Computed values

Task: estimate the TPSS result for mercuric sulfate (HgSO₄) (F-43m, No. 216) (under an applied pressure of 4 GPa).
Answer: mean electron effective mass 0.45 m_e

Task: estimate the LDA result for GeSiN₂O (Cc, No. 9) (under biaxial strain of -1.5% in the (010) plane).
Answer: mean electron effective mass 0.48 m_e

Q: What does LDA give for Cd₃Zn₃S₅Se (P3m1, No. 156) (uniaxially strained by +2% along [11-20])?
A: The mean electron effective mass is 0.11 m_e.

Task: estimate the PBE result for gallium vanadate (GaVO₄) (Cmmm, No. 65).
Answer: mean electron effective mass 0.72 m_e